First-principles data

compound, method, remark, result
CaPb3/ZnO (000-1) Schottky contact, r²SCAN, -, energy per unit interface area -0.86 J/m2
Cu (001) coating on LaInO3 (100), r2SCAN+rVV10 with HSE06 band edges, -, n-type Schottky barrier height 1.41 eV
Mo3Ga/InP (110) Schottky contact, r²SCAN, -, energy per unit interface area 1.28 J/m2
amorphous SrO/SiGe, dielectric-dependent PBE0, a learned potential made the glass; this method failed its lab check, calculated gate dielectric bandgap 4.125 eV